r2SCAN run on Nb5Sb4 (I4/m) finished: nearest neighbours (Nb–Sb) = 2.80 Å, nearest neighbours (Nb–Nb) = 2.96 Å
r2SCAN run on VRu2Ir (Ama2) finished: nearest neighbours (V–Ru) = 2.62 Å, nearest neighbours (V–Ir) = 2.64 Å
r2SCAN run on YbSb2O4Cl (P4/mmm) finished: nearest neighbours (Sb–O) = 2.15 Å, nearest neighbours (Yb–O) = 2.32 Å, nearest neighbours (Sb–Cl) = 3.29 Å
r2SCAN run on Y3Mn2Ru4 (P-1) finished: nearest neighbours (Mn–Ru) = 2.63 Å, nearest neighbours (Mn–Mn) = 2.64 Å, nearest neighbours (Ru–Ru) = 2.64 Å, nearest neighbours (Y–Ru) = 3.06 Å
r2SCAN run on Hf4Ni3Cu (Pmm2) finished: nearest neighbours (Ni–Cu) = 2.58 Å, nearest neighbours (Ni–Ni) = 2.62 Å, nearest neighbours (Hf–Ni) = 2.65 Å, nearest neighbours (Hf–Cu) = 2.67 Å
r2SCAN+rVV10 run on K2ScInI6 (R3) finished: nearest neighbours (Sc–I) = 2.89 Å, nearest neighbours (In–I) = 3.30 Å, nearest neighbours (K–I) = 3.47 Å
r2SCAN+rVV10 run on C3H11IN2 (P2_1/c) finished: nearest neighbours (H–N) = 1.02 Å, nearest neighbours (C–H) = 1.09 Å, nearest neighbours (H–I) = 2.55 Å
r2SCAN+rVV10 run on C9H13NOS2 (P2_1/m) finished: nearest neighbours (C–H) = 1.09 Å, nearest neighbours (C–O) = 1.21 Å, nearest neighbours (C–N) = 1.37 Å, nearest neighbours (C–S) = 1.65 Å
r2SCAN run on LaSc5Rh4 (P4/mmm) finished: nearest neighbours (Sc–Rh) = 2.75 Å, nearest neighbours (La–La) = 3.23 Å
r2SCAN run on Ca2Pd3Ga4 (Cmce) finished: nearest neighbours (Pd–Ga) = 2.55 Å, nearest neighbours (Ca–Pd) = 3.05 Å
r2SCAN run on LaRh2Al3 (P6/mmm) finished: nearest neighbours (Rh–Al) = 2.59 Å, nearest neighbours (La–Rh) = 3.20 Å
r2SCAN run on Ta6Co16Ge7 (Fm-3m) finished: nearest neighbours (Co–Ge) = 2.31 Å, nearest neighbours (Ta–Co) = 2.75 Å